Calculated properties

Crystal & Symmetry & Case & Theory & Remark & Result \\
\hline
reaction Ti(N(CH3)2)N* + H* → TiN* + HN(CH3)2* on N/Ti-terminated TiN(100) & - & - & harmonic transition-state theory on RPBE//rev-vdW-DF2 & the saddle is only one stage's, and another may be higher; DFT didn't follow the whole path & log10 of the forward rate constant in s⁻¹ at 200 °C, per site at unit coverages 1.0; log10 of the forward rate constant in s⁻¹ at 300 °C, per site at unit coverages 3.2; log10 of the forward rate constant in s⁻¹ at 400 °C, per site at unit coverages 4.6; log10 of the backward rate constant in site⁻¹ s⁻¹ at 300 °C and unit coverages 8.7 \\
the gas-phase dissociative ionization e⁻ + ZrCl4(NHMe2) → ZrCl3(NHMe2)⁺ + Cl + 2 e⁻ & - & - & ωB97M-V//ωB97X-D3(BJ) & not checked against measurements & thermochemical reaction threshold ΔE(0 K) 10.68 eV \\
gas-phase DI process e⁻ + NiCl₂(NH₃) → 2e⁻ + NiCl₂⁺ + NH₃ & - & - & r2SCAN-D4//ωB97X-D3(BJ) & not checked against measurements; a ground state's spin is unsure & thermochemical reaction threshold ΔE(0 K) 12.52 eV \\
the fcc Cu(111) / Mo-terminated A15 Mo3Al(001) junction & - & listed from the bottom up, matched at 18:4 surface cells, strained by up to 2.2%, close-packed rows parallel & r2SCAN & an idealized interface & interface interlayer spacing, Cu below, Mo₃Al above 0.86 Å; shortest interfacial Cu–Al bond length, lower Cu to upper Mo₃Al 2.43 Å; shortest interfacial Cu–Mo bond length, lower Cu to upper Mo₃Al 2.57 Å \\
Zr_Ta in a-TaN & - & averaged over the different sites & RPBE on r2SCAN geometries & not checked against measurements; a learned potential made the glass; some hops don't start from their lowest state; sites were chosen for an easy hop of the host's atom & Em into a neighbouring V_Ta 0.98 eV \\
hydroxylated m-HfO₂ (001) surface, bridging OH density 7.6 nm⁻², following replacement of 0.9 OH nm⁻² by F & - & 1.05 nm² surface cell & r2SCAN+rVV10 & - & shift of the vacuum level from the unmodified surface, relative to the potential deep in the slab 0.16 eV \\
NiSi₂ & Fm3̄m & randomly distributed N interstitials, c = 2.9/100 per lattice site & PBEsol & - & mass per unit volume 4.81 g/cc; ΔV/V0 vs. the defect-free crystal with equal site count (uncertainty ≥ 0.5 percentage points) 2.3 % \\
gas-phase dissociative ionization e⁻ + InMe(SiH3) → InMe⁺ + SiH3 + 2 e⁻ & - & - & ωB97M-V//ωB97X-D3(BJ) & not checked against measurements & thermochemical reaction threshold ΔE(0 K) 8.54 eV \\